DFT results

[vdW-DF2] HfZrO [#156] (remark: doubtful: it includes the strain energy of another functional's geometry): energy of formation = -1.84 eV/atom
[HSE] LuB12 (001) [#225], 7.4 Å film: work function = 5.32 eV; vs observed: LuB12 (phase not stated): work function 4.3 eV (compact sample, effective value at 1900 K, thermionic emission)
[rev-vdW-DF2] La2Pt4NiGa3 [#21]: density of states within about 0.4 eV of the Fermi level = 0.643 states/eV per atom
[GGA-PBEsol] NbS2, Se_S center in a sheet, 1 in 24: density of states within about 0.4 eV of the Fermi level = 0.498 states/eV per atom